{"compound": "orthorhombic Sc₃TiN₄", "space_group": "Cmmm", "method": "r²SCAN", "formation energy per atom [eV/atom]": -2.12}